Calculated properties

## (11-20)-oriented Cs3Ge3Hf3O16Ta surface (R3m, rhombohedral)
r2SCAN meta-GGA results
remark: perhaps lowered by a distortion
surface formation energy: 0.79 J m⁻²

## (111)-oriented AlF4H2K2Na surface (I4/mmm, tetragonal)
r2SCAN+rVV10 results
surface formation energy: 0.63 J m⁻²

## (100)-oriented Li2O5Si2 surface (Aem2, orthorhombic)
r2SCAN meta-GGA results
surface formation energy: 0.42 J m⁻²

## (100)-oriented cubic BaO3Ru surface
r2SCAN meta-GGA results
surface formation energy: 1.12 J m⁻²